Computed values

We ran GGA-PBEsol on the Sn solute atom at the (111) surface of cubic copper (Fm-3m) (top-layer Sn_Cu substitution midway between A steps, unreconstructed (557) vicinal with 12.4 Å wide terraces, 1 Sn per 7.6 Å of step) and found that its height relative to the unrelaxed terrace is 0.52 Å and its shortest tin-copper distance is 2.62 Å.